Computed values

DFT (r2SCAN) predicts that an O atom (bonded to 2 In and 2 Zn; 3.12 Å from the defect) at interstitial H (charge +1; as a hydroxyl; nearest metals Zn at 2.2 Å, In at 2.5 Å, In at 2.6 Å, Ga at 2.6 Å and In at 2.7 Å) in InGaZnO4 with an amorphous structure (remark: such values missed their lab check; a learned potential made the glass) has an oxygen-17 quadrupolar coupling C_Q of 1.88 MHz and an EFG asymmetry parameter η of 0.26.